With DFT (r2SCAN), we obtain for neutral C at an interstitial site (C_i) in Pd-Au-In compound Pd5AuIn6 (No. 10) (relative to the pure elements, supercell of 24 atoms) a defect formation energy of 3.98 eV.
Calculations on a neutral Ga vacancy (V_Ga) (13-fold site) in Ir-Ga compound IrGa2 (No. 189) (in the gallium-rich limit, using a cell of 27 atoms) with DFT (r2SCAN) yield a defect formation energy of 0.92 eV.
Calculations on a neutral B interstitial in Hf5In3 (Cmmm) (32-atom cell, Hf-rich) with r²SCAN+D3(BJ) yield a defect formation energy of -0.62 eV.
With hybrid DFT (HSE06), we obtain for neutral H at an interstitial site (H_i) in SrAlSi2 (strontium aluminum silicide) (No. 164) (relative to the pure elements, supercell of 32 atoms) (remark: doubtful: it includes the strain energy of another functional's geometry) a defect formation energy of 0.10 eV.
With WC, we obtain for a neutral C interstitial in Ni2Cu3Al3 (P-62m) (24-atom cell, from the pure elements) (remark: doubtful: it includes the strain energy of another functional's geometry) a defect formation energy of 2.33 eV.
With DFT (PBEsol), we obtain for a neutral Tc-on-Li antisite defect (Tc_Li) in LiCa2TcH6 (lithium calcium technetium hydride) (No. 225) (relative to the pure elements, supercell of 40 atoms) a defect formation energy of 2.36 eV.
With PET-MAD-S 1.6 (machine-learned potential), we obtain for a neutral Y-on-Mg antisite defect (Y_Mg) in Mg-Y-Pd compound MgY3Pd4 (No. 123) (relative to the pure elements, supercell of 32 atoms) a defect formation energy of -0.58 eV.
With DFT (PBEsol), we obtain for a neutral Cr-on-vanadium antisite defect (Cr_V) in Ti-V-Cr-Mn compound TiVCrMn (No. 216) (relative to the pure elements, supercell of 32 atoms) a defect formation energy of 0.14 eV.
Calculations on a neutral Se vacancy (site 3 of 8) in Ta2Sn3S2Se8 (P3m1) (45-atom cell, from the pure elements) with optB88-vdW (remark: doubtful: it includes the strain energy of another functional's geometry) yield a defect formation energy of 2.67 eV.
Calculations on a neutral N vacancy (V_N) (site 1 of 3) in Nb5WC3N3 (No. 156) (relative to the pure elements, supercell of 48 atoms) with DFT (PBEsol) yield a defect formation energy of 3.82 eV.
Calculations on a neutral As vacancy (V_As) (next to 2 Ga and 2 In) in In3GaAl2As6 (indium gallium aluminum arsenide) (No. 8) (relative to the pure elements, supercell of 36 atoms) with r²SCAN+rVV10 (remark: doubtful: it includes the strain energy of another functional's geometry) yield a defect formation energy of 3.17 eV.
With PET-OMat-S (machine-learned potential), we obtain for a neutral Zn vacancy (Vac_Zn) in V-Co-Zn compound VCo5Zn2 (No. 139) (relative to the pure elements, supercell of 32 atoms) a defect formation energy of 1.57 eV.
Calculations on a neutral Si vacancy (V_Si) (site 6 of 9) in GeSi9C2 (No. 25) (relative to the pure elements, supercell of 48 atoms) with hybrid DFT (HSE06) (remark: doubtful: it includes the strain energy of another functional's geometry) yield a defect formation energy of 2.45 eV.
With hybrid DFT (HSE06), we obtain for a neutral La self-interstitial (La_i) in La-Ag-Zn-Al compound La2Ag4ZnAl3 (No. 21) (relative to the pure elements, supercell of 30 atoms) (remark: doubtful: it includes the strain energy of another functional's geometry) a defect formation energy of 3.35 eV.
With r²SCAN+D3(BJ), we obtain for a neutral Zn vacancy (site 3 of 4) in Mg2CdZn4O7 (R3m) (42-atom cell, from the pure elements) a defect formation energy of 6.16 eV.
Calculations on a neutral Ag vacancy (V_Ag) (site 3 of 3) in Ca-Mg-Ag compound Ca4MgAg3 (No. 123) (relative to the pure elements, supercell of 32 atoms) with hybrid DFT (HSE06) (remark: doubtful: it includes the strain energy of another functional's geometry) yield a defect formation energy of 0.64 eV.
Calculations on a neutral W-on-Zr antisite defect (W_Zr) in Zr-W-Mo compound Zr2WMo3 (No. 166) (relative to the pure elements, supercell of 24 atoms) with DFT (PBEsol) yield a defect formation energy of 1.69 eV.
Calculations on a neutral Sc vacancy (V_Sc) (site 1 of 2) in Y2Sc5InN8 (yttrium scandium indium nitride) (No. 123) (relative to the pure elements, supercell of 32 atoms) with optB86b-vdW (remark: doubtful: it includes the strain energy of another functional's geometry) yield a defect formation energy of 8.83 eV.
With DFT (PBEsol), we obtain for a neutral Mo-on-V antisite in Nb2VMo (Fm-3m) (32-atom cell, from the pure elements) a defect formation energy of -0.40 eV.
Calculations on a neutral Ni vacancy (V_Ni) in Nb-Co-Ni-Al compound NbCoNiAl (No. 216) (relative to the pure elements, supercell of 32 atoms) with DFT (PBEsol) yield a defect formation energy of 0.78 eV.
Calculations on a neutral Sb interstitial in Ga8P2As3Sb3 (P3m1) (48-atom cell, from the pure elements) with PET-MAD-S 1.6 (machine-learned potential) (remark: doubtful: the cell, or its vacuum, may be too small for this result) yield a defect formation energy of 3.71 eV.
Calculations on a neutral Pd vacancy (V_Pd) (next to 3 Mg, 6 Pd, 4 Sc and 1 Sn) in Mg-Sc-Pd-Sn compound MgSc2Pd4Sn (No. 166) (relative to the pure elements, supercell of 32 atoms) with r²SCAN+SOC (remark: doubtful: it includes the strain energy of another functional's geometry) yield a defect formation energy of 1.63 eV.
Calculations on a neutral Sn vacancy (next to 6 S) in HfSn3S6Se2 (Pm) (24-atom cell, from the pure elements) with rVV10 yield a defect formation energy of 2.93 eV.
Calculations on a neutral Pt vacancy (V_Pt) (next to 6 Te) in Pt5Se6Te4 (No. 2) (relative to the pure elements, supercell of 30 atoms) with rVV10 yield a defect formation energy of 1.97 eV.
With SevenNet-l3i5 (machine-learned potential), we obtain for a neutral F vacancy (V_F) in KGeF2Cl (No. 11) (relative to the pure elements, supercell of 40 atoms) (remark: doubtful: it relaxed to a cell whose proportions differ from the given one's by over 8%) a defect formation energy of 4.26 eV.
Calculations on a neutral C interstitial in CaPtSn (P31m) (27-atom cell, from the pure elements) with GAM (remark: doubtful: it includes the strain energy of another functional's geometry) yield a defect formation energy of 3.26 eV.
With hybrid DFT (HSE06), we obtain for a neutral Ca vacancy (site 2 of 2) in SrCa2LaIr (P4/mmm) (30-atom cell, from the pure elements) (remark: doubtful: it includes the strain energy of another functional's geometry) a defect formation energy of 1.34 eV.
Calculations on a neutral As vacancy (V_As) (site 2 of 3) in Ca2ScPd3As4 (calcium scandium palladium arsenide) (No. 115) (relative to the pure elements, supercell of 40 atoms) with DFT (PBEsol) yield a defect formation energy of 0.76 eV.
With DFT (PBEsol), we obtain for a neutral Cd-on-Zn antisite defect (Cd_Zn) (next to 3 S and 1 Se) in Cd3Zn3S2Se4 (No. 156) (relative to the pure elements, supercell of 48 atoms) a defect formation energy of 0.05 eV.
With HSE06+D3(BJ), we obtain for a neutral Sn vacancy (V_Sn) (site 5 of 5) in CdSn7O8 (cadmium tin oxide) (No. 38) (relative to the pure elements, supercell of 32 atoms) (remark: doubtful: it includes the strain energy of another functional's geometry) a defect formation energy of 4.16 eV.
Calculations on a neutral Mn-on-Ir antisite defect (Mn_Ir) in Mn-Ir compound MnIr3 (No. 221) (in the iridium-rich limit, using a cell of 32 atoms) with PET-OMat-S (machine-learned potential) yield a defect formation energy of 0.82 eV.
Calculations on a neutral Hf-on-Mn antisite defect (Hf_Mn) in Hf-Mn compound Hf4Mn (No. 87) (in the hafnium-rich limit, using a cell of 25 atoms) with MACE-MPA-0 (machine-learned potential) (remark: doubtful) yield a defect formation energy of 1.49 eV.